DFT results

Task: estimate the r2SCAN+D3(BJ) result for a free-standing 2D crystal of H4CdZnO4 (space group P2/m) (2 layers).
Answer: cleaving energy 0.62 J/m2

Task: estimate the PBEsol result for a free-standing 2D crystal of HgSbSe3.
Answer: E_vac − E_VBM 5.52 eV

Q: What does AM05 give for the (001) surface of GeSi2 (space group C2/c) (9.7 Å film, hydrogen-capped)?
A: The E_vac − E_VBM is 4.39 eV.

Task: estimate the PBEsol result for the (010) facet of Zr2HfCN2 (space group Imm2) (6.9 Å film).
Answer: surface energy σ 1.71 J/m2